RbRaAsS4 (P2_1/m, No. 11) by r²SCAN+rVV10 -> mean Bader basin volume (Rb) 29.2 Å³, mean Bader basin volume (Ra) 30.3 Å³, mean Bader basin volume (As) 14.0 Å³, mean Bader basin volume (S) 34.2 Å³
Ag(VO)2(PO4)2 (P2_1/c, No. 14) by r²SCAN+U -> mean Bader basin volume (Ag) 19.1 Å³, mean Bader basin volume (V) 7.0 Å³, mean Bader basin volume (P) 2.8 Å³, mean Bader basin volume (O) 14.1 Å³
YMn4Am3O12 (Pm, No. 6) by r²SCAN+U -> mean Bader basin volume (Y) 12.3 Å³, mean Bader basin volume (Mn) 7.7 Å³, mean Bader basin volume (Am) 16.6 Å³, mean Bader basin volume (O) 12.0 Å³
C11H15N3O4S (P-1, No. 2) by r²SCAN+rVV10 -> mean Bader basin volume (C) 9.6 Å³, mean Bader basin volume (H) 6.1 Å³, mean Bader basin volume (O) 16.8 Å³, mean Bader basin volume (N) 11.0 Å³, mean Bader basin volume (S) 5.5 Å³
Pd2GeSi (Pmc2_1, No. 26) by r²SCAN -> mean Bader basin volume (Pd) 16.9 Å³, mean Bader basin volume (Ge) 14.6 Å³, mean Bader basin volume (Si) 13.5 Å³
Co4RuAl5 (P4/mmm, No. 123) by r²SCAN -> mean Bader basin volume (Co) 17.8 Å³, mean Bader basin volume (Ru) 21.4 Å³, mean Bader basin volume (Al) 5.1 Å³
PdAgAu2 (Fm-3m, No. 225) by r²SCAN -> mean Bader basin volume (Pd) 15.7 Å³, mean Bader basin volume (Ag) 15.0 Å³, mean Bader basin volume (Au) 18.4 Å³
La2ScSb3 (C2/m, No. 12) by r²SCAN+rVV10 -> mean Bader basin volume (La) 23.9 Å³, mean Bader basin volume (Sc) 13.2 Å³, mean Bader basin volume (Sb) 42.7 Å³
YScZn (Pnma, No. 62) by r²SCAN -> mean Bader basin volume (Y) 18.7 Å³, mean Bader basin volume (Sc) 16.0 Å³, mean Bader basin volume (Zn) 34.4 Å³
Fr4TcO5 (I4, No. 79) by r²SCAN -> mean Bader basin volume (Fr) 38.5 Å³, mean Bader basin volume (Tc) 11.1 Å³, mean Bader basin volume (O) 16.8 Å³
Ni2AgZn3 (P4/mmm, No. 123) by r²SCAN -> mean Bader basin volume (Ni) 12.3 Å³, mean Bader basin volume (Ag) 17.0 Å³, mean Bader basin volume (Zn) 12.0 Å³
Li4U3NpS8 (R-3m) by r²SCAN -> mean Bader basin volume (Li) 4.0 Å³, mean Bader basin volume (U) 20.7 Å³, mean Bader basin volume (Np) 20.7 Å³, mean Bader basin volume (S) 30.2 Å³
CsUTe2Cl (P21/m) by r²SCAN+rVV10 -> mean Bader basin volume (Cs) 39.5 Å³, mean Bader basin volume (U) 22.4 Å³, mean Bader basin volume (Te) 48.7 Å³, mean Bader basin volume (Cl) 33.4 Å³
BaSrZr2O6 (P4/mmm, No. 123) by r²SCAN -> mean Bader basin volume (Ba) 22.6 Å³, mean Bader basin volume (Sr) 17.5 Å³, mean Bader basin volume (Zr) 9.7 Å³, mean Bader basin volume (O) 14.3 Å³
Sc8Ga2Bi (C2/m, No. 12) by r²SCAN -> mean Bader basin volume (Sc) 17.0 Å³, mean Bader basin volume (Ga) 33.1 Å³, mean Bader basin volume (Bi) 41.7 Å³
CeCuAsH (P-3m1, No. 164) by r²SCAN -> mean Bader basin volume (Ce) 20.2 Å³, mean Bader basin volume (Cu) 14.2 Å³, mean Bader basin volume (As) 24.6 Å³, mean Bader basin volume (H) 6.2 Å³
Fr2ZnFe(CN)6 (Fm-3m) by r²SCAN -> mean Bader basin volume (Fr) 42.5 Å³, mean Bader basin volume (Zn) 8.8 Å³, mean Bader basin volume (Fe) 7.8 Å³, mean Bader basin volume (C) 10.0 Å³, mean Bader basin volume (N) 19.5 Å³
Ir2TiSi (Cmcm, No. 63) by r²SCAN -> mean Bader basin volume (Ir) 19.1 Å³, mean Bader basin volume (Ti) 8.9 Å³, mean Bader basin volume (Si) 9.6 Å³
RbGdTe2 (R-3m, No. 166) by r²SCAN+rVV10 -> mean Bader basin volume (Rb) 29.7 Å³, mean Bader basin volume (Gd) 19.1 Å³, mean Bader basin volume (Te) 50.4 Å³
Sc2RuZn4 (P4/nmm, No. 129) by r²SCAN -> mean Bader basin volume (Sc) 11.4 Å³, mean Bader basin volume (Ru) 20.5 Å³, mean Bader basin volume (Zn) 17.1 Å³
KCON5 (P2_1/c, No. 14) by r²SCAN -> mean Bader basin volume (K) 21.5 Å³, mean Bader basin volume (C) 5.2 Å³, mean Bader basin volume (O) 17.5 Å³, mean Bader basin volume (N) 12.2 Å³
RhSn (P6/mmm, No. 191) by r²SCAN -> mean Bader basin volume (Rh) 18.0 Å³, mean Bader basin volume (Sn) 20.8 Å³
YZn10Ga2 (Fmmm) by r²SCAN -> mean Bader basin volume (Y) 16.5 Å³, mean Bader basin volume (Zn) 15.3 Å³, mean Bader basin volume (Ga) 16.6 Å³
Y2PoS2 (P-3m1, No. 164) by r²SCAN+rVV10 -> mean Bader basin volume (Y) 15.7 Å³, mean Bader basin volume (Po) 45.6 Å³, mean Bader basin volume (S) 29.2 Å³
Ba2(OH)2ICl (P3m1) by r²SCAN -> mean Bader basin volume (Ba) 27.2 Å³, mean Bader basin volume (O) 20.0 Å³, mean Bader basin volume (H) 3.5 Å³, mean Bader basin volume (I) 52.6 Å³, mean Bader basin volume (Cl) 36.9 Å³
Y3Pt2Si3 (Cmcm, No. 63) by r²SCAN -> mean Bader basin volume (Y) 15.1 Å³, mean Bader basin volume (Pt) 25.6 Å³, mean Bader basin volume (Si) 20.0 Å³
Sc2HfC2 (R-3m, No. 166) by r²SCAN -> mean Bader basin volume (Sc) 17.2 Å³, mean Bader basin volume (Hf) 11.4 Å³, mean Bader basin volume (C) 16.8 Å³
La2Rh2In (P4/mbm) by r²SCAN -> mean Bader basin volume (La) 21.5 Å³, mean Bader basin volume (Rh) 23.8 Å³, mean Bader basin volume (In) 26.4 Å³
CaCd2Cl6 (R3, No. 146) by r²SCAN+rVV10 -> mean Bader basin volume (Ca) 13.2 Å³, mean Bader basin volume (Cd) 15.9 Å³, mean Bader basin volume (Cl) 31.0 Å³
La2Ir4AlSn3 (P-4m2, No. 115) by r²SCAN -> mean Bader basin volume (La) 21.7 Å³, mean Bader basin volume (Ir) 26.3 Å³, mean Bader basin volume (Al) 8.2 Å³, mean Bader basin volume (Sn) 18.6 Å³
SnTe (Pm-3m, No. 221) by r²SCAN+rVV10 -> mean Bader basin volume (Sn) 24.6 Å³, mean Bader basin volume (Te) 32.7 Å³
La2Cu2Sn (Cmmm, No. 65) by r²SCAN -> mean Bader basin volume (La) 23.6 Å³, mean Bader basin volume (Cu) 20.0 Å³, mean Bader basin volume (Sn) 34.4 Å³